Simulation summary

Task: estimate the r²SCAN result for orthorhombic Cs2MgZnAg2Se4 (No. 21).
Answer: mean interatomic distance between zinc and its 4 nearest neighbouring atoms 2.508 Å

Task: estimate the HSE06 result for HgMgZnS2Se (Pm).
Answer: mean interatomic distance between zinc and its 4 nearest neighbouring atoms 2.416 Å and mean interatomic distance between magnesium and its 4 nearest neighbouring atoms 2.492 Å

Q: What does r²SCAN give for monoclinic Ca4Pd4ZnAg (No. 12)?
A: The mean interatomic distance between zinc and its 4 nearest neighbouring atoms is 2.554 Å and the mean interatomic distance between silver and its 4 nearest neighbouring atoms is 2.749 Å.

Q: What does HSE06 give for MgZnGe2As4 (Pc)?
A: The mean interatomic distance between zinc and its 4 nearest neighbouring atoms is 2.493 Å and the mean interatomic distance between magnesium and its 4 nearest neighbouring atoms is 2.601 Å.

Q: What does HSE06 give for monoclinic Zn4SSe2Te (No. 8)?
A: The mean interatomic distance between zinc and its 4 nearest neighbouring atoms is 2.490 Å.

Task: estimate the HSE06 result for monoclinic MgHgZnCdTe4 (No. 8).
Answer: mean interatomic distance between zinc and its 4 nearest neighbouring atoms 2.704 Å and mean interatomic distance between cadmium and its 4 nearest neighbouring atoms 2.823 Å

Q: What does HSE06 give for monoclinic Hg2Mg3ZnS6 (No. 8)?
A: The mean interatomic distance between zinc and its 4 nearest neighbouring atoms is 2.395 Å and the mean interatomic distance between magnesium and its 4 nearest neighbouring atoms is 2.461 Å.

Task: estimate the r²SCAN result for BeZn2CdSeTe3 (Pm).
Answer: mean interatomic distance between zinc and its 4 nearest neighbouring atoms 2.601 Å and mean interatomic distance between cadmium and its 4 nearest neighbouring atoms 2.733 Å

Q: What does r²SCAN give for monoclinic Zn3HgSe4 (No. 8)?
A: The mean interatomic distance between zinc and its 4 nearest neighbouring atoms is 2.473 Å and the mean interatomic distance between mercury and its 4 nearest neighbouring atoms is 2.631 Å.

Task: estimate the r²SCAN result for monoclinic MgZn5S5Se (No. 8).
Answer: mean interatomic distance between zinc and its 4 nearest neighbouring atoms 2.359 Å